Calculated properties

According to DFT-r2SCAN, La2Cd3Sn3 (space group Pmmm, orthorhombic) has a ρλ product along the least favorable axis of 16.6 ×10⁻¹⁶ Ω m².
According to DFT-r2SCAN, HfGa3 (space group I4/mmm, tetragonal) has a ρλ product along the least favorable axis of 27.2 ×10⁻¹⁶ Ω m².
At the DFT-r2SCAN level, Sc2RuZn3 (space group P63/mmc, hexagonal) shows a ρλ product along the least favorable axis of 14.2 ×10⁻¹⁶ Ω m².
According to DFT-r2SCAN, MgZr3 (space group P4/mmm) has a ρλ product along the least favorable axis of 18.2 ×10⁻¹⁶ Ω m².
At the DFT-r2SCAN level, CaPtSi (space group P21/c, monoclinic) shows a ρλ product along the least favorable axis of 62.1 ×10⁻¹⁶ Ω m².
At the DFT-r2SCAN level, YRh5SnP2 (space group P4/mmm) shows a ρλ product along the least favorable axis of 114 ×10⁻¹⁶ Ω m².
At the DFT-r2SCAN level, MnAuZn4 (space group P6/mmm, hexagonal) shows a ρλ product along the least favorable axis of 16.3 ×10⁻¹⁶ Ω m².
According to DFT-r2SCAN, La2Co4AlGe3 (space group P-4m2) has a ρλ product along the least favorable axis of 38.0 ×10⁻¹⁶ Ω m².